crystal, space group, case, method, remark, result
CuMnO₂, P1̄, +2.4% biaxial strain parallel to (100), TPSS, doubtful, hole mass (harmonic mean over directions) 2.267 m_e
AgBiClP, -, "sheet, -1% in-plane biaxial strain", r2SCAN, -, calculated band gap 0.5 eV